Rh₆Mg₄ScP₆ (Im3̄m, no. 229) / a learned potential, at 300 K with vibrations, on a structure that the potential relaxed and DFT didn't / volume at 300 K from a machine-learned potential including vibrational effects 15.05 Å³/atom
NaHoIn6 (P4/mmm) / a learned potential, at 300 K with vibrations, on a structure that the potential relaxed and DFT didn't / volume at 300 K from a machine-learned potential including vibrational effects 24.54 Å³/atom